- Al in Fm-3m, I randomly substituted for Al, 5.8 per 100 lattice sites: r2SCAN on PBEsol geometries (remark: the lattice partly rebuilt itself on relaxing; a cell changed shape, which a film might not allow) approximate relative contribution of aluminum to the PDOS at EF 90 %, approximate relative contribution of iodine to the PDOS at EF 10 %
- W in Im-3m, Ta randomly substituted for W, 25.0 per 100 lattice sites: r2SCAN on PBEsol geometries approximate relative contribution of tungsten to the PDOS at EF 70 %, approximate relative contribution of tantalum to the PDOS at EF 30 %
- Ru in P63/mmc, Re randomly substituted for Ru, 6.2 per 100 lattice sites: r2SCAN on PBEsol geometries approximate relative contribution of ruthenium to the PDOS at EF 96 %, approximate relative contribution of rhenium to the PDOS at EF 5 %